Simulation summary

AlCoIrZr in F-43m, cubic (+2.4% (001) biaxial strain) was studied in BEEF-vdW, where its D(E) averaged from about 0.2 eV below to about 0.2 eV above E_F equals 0.324 states/eV per atom, its mean Fermi velocity ⟨v_F⟩ equals 3.907 10⁵ m/s, its spin polarization near E_F equals 93.28 %, its maximum local spin moment equals 1.052 μ_B, its strain energy equals 12.81 meV per atom and its mean in-plane normal stress in the tension-positive convention equals 5.573 GPa.

Bi4Sc7Zr in I-42m, tetragonal was studied in DFT (r2SCAN), where its heat of formation equals -0.65 eV per atom.

Within DFT (r2SCAN), NOP in P32, trigonal is found to have an atomic volume of 11.1 Å^3/atom.

Within TM, GaGe2In2ScSe6 in C2, monoclinic is found to have a D(E) averaged from about 0.4 eV below to about 0.4 eV above E_F of 0.251 states/eV per atom.

tetragonal copper cadmium germanium selenide was studied in PET-OMAD-S (machine-learned potential), where its lowest ω_opt(Γ) (< 0 if imaginary) equals 46.86 1/cm.

Within hybrid DFT (HSE06), As2BaZn2 in P4/mmm, tetragonal (remark: doubtful) is found to have a D(E) averaged from about 0.2 eV below to about 0.2 eV above E_F of 0.199 states/eV per atom.

CTaV2 in Cmcm, orthorhombic was studied in DFT-PBEsol, where its Debye temperature (elastic) equals 574.0 K.

BaPtAlIn in Cm was studied in SG4 (remark: doubtful), where its D(E) averaged from about 0.4 eV below to about 0.4 eV above E_F equals 0.601 states/eV per atom.